- the reaction B2* → 2 B* on Mo(110): RPBE//rev-vdW-DF2 (remark: not checked against measurements) reaction energy (each species adsorbed separately) 0.27 eV
- reaction cyclo[C(CH2CH3)CH2CH2CHCH]* → EtCpH* + H* on Rh(211), EtCpH: 1-ethylcyclopentadiene: RPBE//rev-vdW-DF2 (remark: not checked against measurements) reaction energy (each species adsorbed separately) -0.36 eV
- clean TiN(100) surface, reaction PhSH → SH* + C6H5* (PhSH = benzenethiol), 1.16 nm² supercell: rev-vdW-DF2//r2SCAN+rVV10 (remark: not checked against measurements) reaction energy (from the separated reactants to the adsorbed products) -1.18 eV
- the reaction CH3CH* → CH3* + CH* on Al/Rh-terminated RhAl(110): RPBE//rev-vdW-DF2 (remark: not checked against measurements) reaction energy (each species adsorbed separately) 0.64 eV
- GaN(0001), with three Cl for every four top Ga atoms, etch step *GaCl2 + *N + HF(g) + H2O(g) → *GaCl2-F + *N-H + H2O(g) (HF splitting its H-F bond over GaCl2 and N, with H2O as the proton's relay), 1.05 nm² surface cell: rev-vdW-DF2//r2SCAN+rVV10 (remark: not checked against measurements; other bonds change too; the polar slab has an unscreened field; the product isn't quite the equation's) reaction energy (from the separated reactants to the separated products) 0.58 eV, reaction energy (from the separated reactants to the adsorbed products, before desorption) -0.17 eV, desorption energy of the gaseous product 0.75 eV
- the reaction Ru(cyclo[CCH2CH2CHCHCH2CH2CH])(CO)3* → Ru(CO)3* + cyclo[CCH2CH2CHCHCH2CH2CH]* on Ru(0001): RPBE//rev-vdW-DF2 (remark: this method puts whole depositions too far uphill; a ligand is bound by another atom than usual) reaction energy (each species adsorbed separately) -0.45 eV
- H transfer from adsorbed CHC to the Ni/Si-terminated NiSi(010) surface (unit cell with b < a < c) to give C2* and H*: optB88-vdW//rev-vdW-DF2 (remark: not checked against measurements; the surface itself rearranges) reaction energy (each species adsorbed separately) 0.31 eV
- elementary step SiH2N(C(CH3)(NCH(CH3)2))(CH(CH3)2)* → SiHN(C(CH3)(NCH(CH3)2))(CH(CH3)2)* + H* over NiSi2(111) with Si termination: RPBE//rev-vdW-DF2 (remark: not checked against measurements) reaction energy (each species adsorbed separately) -0.10 eV
- a-HfO2 with an OH site density of 6.7 sites/nm², reaction [CH3O3S]* + HfCp(NMe2)3 → NMe2* + [CH3O3S]Hf(C5H5)(NMe2)2* (HfCp(NMe2)3 = (cyclopentadienyl)tris(dimethylamido)hafnium) at a full inhibitor layer of methanesulfonic acid (bound by MeSO3H + OH* → CH3SO3* + H2O; 4.2 per nm²), less one molecule per cell,, 1.19 nm² supercell: optB88-vdW//r2SCAN+rVV10 (remark: not checked against measurements; one patch of a glass that a learned potential made; the reference layer relaxed to a lower form) reaction energy (from the separated reactants to the adsorbed products) -0.71 eV
- Si(CH3)2(OC(CH3)(CHC(CH3)(O)))* → acac* + Si(CH3)2* on Ir(111), acac: acetylacetonate: rev-vdW-DF2 (remark: not checked against measurements) reaction energy (each species adsorbed separately) 0.23 eV
- AlHF2* dissociation to AlHF* + F* at the (110) surface of tungsten: rev-vdW-DF2 (remark: this method puts whole depositions too far uphill) reaction energy (each species adsorbed separately) 0.34 eV
- a-Al2O3 with an OH site density of 7.2 sites/nm², reaction O-H* + CoCp(CO)2 → O-Co(CO)2* + CpH (CoCp(CO)2 = dicarbonyl(cyclopentadienyl)cobalt), 1.11 nm² supercell: optB88-vdW//r2SCAN+rVV10 (remark: not checked against measurements; one patch of a glass that a learned potential made; the slab has a lower form) reaction energy (from the separated reactants to the adsorbed products) -0.43 eV, reaction energy (from the separated reactants to the separated products) 0.05 eV, desorption energy of the gaseous product 0.47 eV